Simulation summary

AuCuSi [F-43m], Pt substituting for Cu, 1 in 8
functional: DFT-r2SCAN
density of states within about 0.4 eV of the Fermi level: 0.359 states/eV per atom

Sr2N2I [C2/c], P substituting for N, 1 in 12
functional: r2SCAN-L
remark: doubtful: it includes the strain energy of another functional's geometry
substitution energy: 0.09 eV

ZrTa4C3 [P63/mmc]
functional: MACE-MPA-0 (machine-learned potential)
energy of formation: -0.53 eV per atom

IrMn$_3$TiHf$_3$ [Pmmm, No. 47]
functional: SevenNet-0 (machine-learned potential)
volume: 15.5 Å³ per atom

Ga$_8$Te$_2$Se$_5$S [P1, No. 1]
functional: r2SCAN+D3(BJ)
lattice constant a: 3.820 Å
lattice constant b: 6.613 Å
lattice constant c: 16.69 Å

RuPtCuAl$_{6}$ [P4mm]
functional: DFT-PBEsol
volume: 16.8 Å³ per atom

AlGa$_5$N$_3$As$_3$ [P31m, No. 157]
functional: DFT-r2SCAN
lattice constant a: 6.177 Å
lattice constant c: 5.994 Å

Sn$_7$Nb$_{10}$ [P$\bar{3}$1m, No. 162]
functional: rev-vdW-DF2
density of states within about 0.4 eV of the Fermi level: 0.672 states/eV per atom

ZnBeMgTe$_3$ [P3m1, No. 156]
functional: MACE-MPA-0 (machine-learned potential)
shear modulus (Hill average): 19.68 GPa
Young's modulus (Hill average): 52.29 GPa
elastic constant C11: 79.87 GPa
elastic constant C12: 34.64 GPa
elastic constant C13: 31.84 GPa
elastic constant C33: 102.7 GPa

CoTiSr$_4$O$_8$ [Cmmm, No. 65], point defect S$_\text{O}$ (next to 1 Co), substituted fraction x = 1/16
functional: DFT-PBEsol
density of states within about 0.4 eV of the Fermi level: 0.353 states/eV per atom
spin polarisation near the Fermi level: -62.29 %
net spin moment of the cell: 2 μB
largest spin moment on one atom: 0.714 μB

CrBO$_4$ [I$\bar{4}$, No. 82]
functional: MS1
energy of formation: -1.97 eV per atom

Pt$_2$V$_3$Nb$_3$ [R32, No. 155], (10$\bar{1}$0) surface plane, slab thickness = 4.0 Å
functional: DFT-HSE06
density of states within about 0.2 eV of the Fermi level: 0.564 states/eV per atom

TiCrAgS$_4$ [P2/m, No. 10], point defect Ni$_\text{Cr}$, substituted fraction x = 1/4
functional: PBEsol0
net spin moment of the cell: 10 μB
largest spin moment on one atom: 2.914 μB

CuBaSi [P2$_1$3, No. 198]
functional: OFR2
density of states within about 0.4 eV of the Fermi level: 0.560 states/eV per atom

Pb4GeSe5 [I4], (100) surface, 9.5 Å film
functional: SOGGA
remark: doubtful: it includes the strain energy of another functional's geometry
surface energy: 0.33 J/m²

TiZnN$_2$ [I$\bar{4}$2d, No. 122], point defect C$_\text{N}$, substituted fraction x = 1/16
functional: DFT-PBEsol
substitution energy: 4.10 eV

Ga$_2$In$_5$CdAs$_6$Sb$_2$ [Cm, No. 8], middle pair
functional: r2SCAN+D3(BJ)-ATM+SOC
remark: doubtful: it includes the strain energy of another functional's geometry
interaction energy of the pair (negative for attraction): 0.023 eV

Ba1 Co1 O8 Te2 [C2/m, monoclinic], (100) surface plane, 8.4 Å slab
functional: r2SCAN+rVV10
net moment: 0.25 μB per atom

ZnCd$_6$MgSe$_8$ [P$\bar{4}$2m, No. 111], neutral point defect V$_\text{Cd}$ (site 1 of 3), pure-element reservoirs, 32-atom supercell
functional: PET-OMat-S (machine-learned potential)
defect formation energy: 3.32 eV

AlIn$_6$P$_5$Sb$_2$ [P1, No. 1], point defect As$_\text{Sb}$ (site 1 of 2), substituted fraction x = 1/4
functional: DFT (LDA)
remark: doubtful: it includes the strain energy of another functional's geometry
substitution energy: -0.39 eV

CaNbRh2, (110) film, about 9 Å thick (on the ordered crystal's own axes)
functional: v2-sregTM
work function: 3.69 eV

ZnPd$_6$W [P4/mmm, No. 123], neutral point defect Pd$_\text{W}$, pure-element reservoirs, 32-atom supercell
functional: BLYP
remark: doubtful: it includes the strain energy of another functional's geometry
defect formation energy: -0.18 eV

Sn$_4$Ru [Ccce, No. 68], (110) surface plane, slab thickness = 10.9 Å
functional: DFT-r2SCAN
remark: doubtful: the cells may differ in a second way, such as a distortion that only some of them made, so their differences needn't come from the stated change
work function: 4.34 eV

AlTi$_5$Sb$_2$ [C2/c, No. 15], neutral point defect Ti$_\text{Al}$, 32 atoms/cell
functional: vdW-DF-cx
density of states within about 0.4 eV of the Fermi level: 1.065 states/eV per atom